First-principles data

Formula	System	Functional	Remark	Ni 2p3/2 core-level binding energy relative to EF (calibrated against one experimental peak) [eV]
bare, unpassivated NiSi(010) (space group No. 62, Pnma setting, b shortest)	surface Ni atom (bonded to 5 Si, and to C of the adsorbate; 0.2 Å above the adsorbate-free surface's top heavy atom) beside reacted Mo(CO)6 (split into C5MoO5 (on Ni and Si) and CO (on Ni)), adsorbed at an areal density of 0.89/nm²	PBEsol ΔSCF on r2SCAN+rVV10 geometries	its lab check passed, but had no case like this; the thin slab distorts; the surface is metastable, as it has a lower form; its calibration, in a metal, may not carry over; other products may be lower	853.46